Q: What does PET-OMat-S (machine-learned potential) give for HfZrGe₂O₈ (#119) (-1.5% biaxial strain parallel to (100))?
A: The energy relative to the unstrained cell is 7.804 meV/atom and the mean in-plane stress, positive in tension is -7.202 GPa.